Computed values

## Mg₂InGa₃O₈ (space group R-3m, rhombohedral)
mBJ results
electron effective mass: 0.38 m_e

## CoNi₃Al₄ (space group P4/mmm, tetragonal), under an applied pressure of 6 GPa
PBEsol results
volume: 11.2 Å^3/atom

## MgZn₅O₆ (space group P3m1, trigonal)
PBEsol results
stiffness matrix element C33: 202.1 GPa
stiffness matrix element C44: 37.80 GPa
Poisson's ratio (Hill): 0.366
longitudinal wave speed cL in a polycrystal: 6.102 km/s
S-wave velocity of the polycrystalline material: 2.807 km/s
θD^el: 413.6 K

## ZrTiN₂ (space group P-6m2, hexagonal)
PBEsol results
volume: 10.6 Å^3/atom